Calculated properties

gaseous As(SMe)3, name: tris(methanethiolato)arsine
functional: ωB97M-V//ωB97X-D3(BJ)
As 4p weight in the excess-electron MO of the relaxed anion: 49 %
S 3p weight in the excess-electron MO of the relaxed anion: 38 %
r$_{rms}$ (added-electron orbital, anion at its optimized geometry): 2.4 Å